Simulation summary

Ni$_{\mathrm{Hf}}$ in monoclinic hafnia (space group P2$_1$/c, No. 14) (net spin 2 μB at charge -2 and 1 μB at charge -3) was studied in HISS (remark: a lower electronic state was found; the carrier changes its orbital on the way; one vibration describes it poorly; such barriers missed their lab check, and real ones can be far lower), where its classical capture barrier from the configuration-coordinate curves (electron capture at charge -2) equals 0.29 eV and its Marcus capture barrier (electron capture at charge -2) equals 0.18 eV.

one hydrogen atom on suspended graphene containing a single carbon vacancy was studied in r²SCAN+rVV10 (remark: not checked against measurements; roughly relaxed, and needn't be a minimum or a saddle), where its energy relative to the free atom (held at the neck of the widest channel) equals -3.45 eV.

SiClI$_3$ surface species on an WSi$_2$(112) slab (tetragonal, Si-terminated) was studied in RPBE//rev-vdW-DF2 (remark: the same calculation in rev-vdW-DF2 missed its lab check; an adsorbate has partly split), where its adsorption energy (negative if bound) equals 0.10 eV and its formation energy (against HCl(g), SiH4(g), HI(g) and H2(g)) equals -2.30 eV.

A surface N atom (bonded to 2 Al, and to W of the adsorbate; 0.2 Å above the adsorbate-free surface's top heavy atom; one of 2 alike) beside reacted WF6 (split into F4W (on Al and N) and 2 × F (on Al)) on pristine AlN (10-10) facet (coverage 1.08 per nm²) was studied in HSE06 ΔSCF on r²SCAN+rVV10 geometries (remark: its lab check passed, but had no case like this; other products may be lower), where its core-level N 1s binding energy (from the vacuum level of the adsorbate-free surface, calibrated to one measured line) equals 401.96 eV and its core-level N 1s binding-energy shift (relative to the substrate's own line) equals 0.84 eV.

Within r²SCAN molecular dynamics, one impact of a neutral 25 eV He atom on bare W(100) (incident along the normal, on a line that passes 1.87 Å from W at the top and 1.94 Å from W at the top, slab at 0 K) (remark: one trajectory, not a mean) is found to have a kinetic energy of the atoms that stay (at the run's end, after 97 fs) of 1.09 eV, a gain in potential energy (at the run's end, after 97 fs) of 1.00 eV and an energy carried off by the damping that stands for the surrounding solid (at the run's end, after 97 fs) of 0.02 eV.

A freestanding 1.2 nm (110) film of cubic cobalt aluminide (CoAl) (space group Pm-3m, No. 221) (6 atomic layers, with 8.9 N atoms/nm² adsorbed in an ordered layer on the top face, 300 K, current along [001]) was studied in RPBE on rescaled PBEsol geometries (remark: not checked against measurements), where its ballistic conductance per width (Fermi level shifted by -0.2 eV) equals 9.47 G₀/nm, its ballistic conductance per width (Fermi level shifted by -0.1 eV) equals 8.76 G₀/nm, its ballistic conductance per width (Fermi level shifted by +0.1 eV) equals 7.64 G₀/nm and its ballistic conductance per width (Fermi level shifted by +0.2 eV) equals 8.38 G₀/nm.

Within HSE06 on r²SCAN geometries, Mg substituting for Ga at a mixed (a+c) threading dislocation in hexagonal gallium(III) nitride (GaN) (space group P6$_3$mc, No. 186) (Burgers vector 1/3⟨11-23⟩, line along [0001], glide plane (1-100), lowest core structure found, one defect per 10.4 Å of line) (remark: the same calculation in r2SCAN missed its lab check in Si; may not be converged with the cell's size; an atom probe ranks the edge and mixed cores the other way) is found to have a binding energy to the dislocation (positive if they attract, charge -1) of 0.97 eV.

Within DLPNO-CCSD(T)/CBS//B3LYP-D4 plus ωB97M-V/SMD solvation with no outer waters, the reaction [HfF$_2$(OH)$_4$]²⁻ + HF ⇌ [HfF$_3$(OH)$_3$]²⁻ + H$_2$O in aqueous solution (remark: not checked against measurements, and ωB97M-V/SMD's mean absolute error on binding constants is 8.1 log units) is found to have a log10 of the equilibrium constant at 25 °C of 12.1.

The reaction [C5HF6O2]* + MoCl5 → Cl* + [C5HF6O2]MoCl4* at a full inhibitor layer of hexafluoroacetylacetone (enol) (bound by Hhfac + OH* → C5HO2F6* + H2O; 2.7 per nm²) on a-Al$_2$O$_3$ with a surface OH coverage of 7.2 per nm² (1.11 nm² cell, gas at 10 Pa) was studied in transition-state theory on r²SCAN+rVV10 (remark: not checked against measurements; from a constrained structure, not a true saddle; one patch of a glass that a learned potential made; the slab has a lower form; with estimated vibrations), where its log10 of the prefactor of the reaction from the adsorbed state in s⁻¹ (400 °C) equals 10.3 and its log10 of the rate constant of the reaction from the adsorbed state in s⁻¹ (400 °C) equals -16.1.

Within ωB97X-D3(BJ), the gas-phase protolysis Mo(CH2CHCH2)Cp(CO)2 + N2H4 → Mo(NH2NH)Cp(CO)2 + CH3CHCH2 is found to have a Mo-N distance (new bond in the first product) of 2.10 Å, a Mo-N Mayer bond order (new bond in the first product) of 1.41, a Hirshfeld charge on the Mo in the first product of 0.38 e, a H-C distance (new bond in the second product) of 1.10 Å and a H-C Mayer bond order (new bond in the second product) of 0.96.

Within a collision-limit estimate on r²SCAN-D4//PBE0-D3(BJ), the gas-phase reaction Si3H8 → SiH(SiH3)2 + H (remark: not checked against measurements) is found to have a log10 of an upper bound on the high-pressure rate constant in s⁻¹ (200 °C) of -20.8, a log10 of an upper bound on the high-pressure rate constant in s⁻¹ (300 °C) of -14.2 and a log10 of an upper bound on the high-pressure rate constant in s⁻¹ (400 °C) of -9.6.

the oxidation of SiH$_2$(SiH$_3$)-SiH$_3$ (a cluster analogue of silicon) at its Si-Si linkage by H$_2$O$_2$ plus NH$_3$ in aqueous media (3 further explicit waters, etchant at 1 mol/L, its parts already together, multistep oxidation) was studied in LC-ωPBE-D3(BJ)/SMD//B3LYP-D4 (remark: this method missed its lab check), where its Gibbs energy barrier at 25 °C (largest rise from the reactants or any minimum reached first) equals 106.4 kJ/mol and its log10 of the Eyring rate per bond in s⁻¹ (25 °C, 1 mol/L of preassociated etchant) equals -5.8.